Calculated properties

Formula & System & Theory & Remark & Intensity-weighted band center in the harmonic approximation [1/cm] \\
\hline
(101)-oriented alpha-cristobalite SiO$_2$ with 4.9 Q3 Si-OH surface sites per nm² & band of the symmetric C-H stretch of CH3 bonded to Si (2 modes per cell) at the reacting site after the step O-H* + SiMe3(NC4H8) → O-SiMe2(NC4H8)* + CH4, in-plane cell area of 1.6 nm² & PBEsol & such values missed their lab check in r2SCAN+rVV10; the product may have lower forms & 2949 \\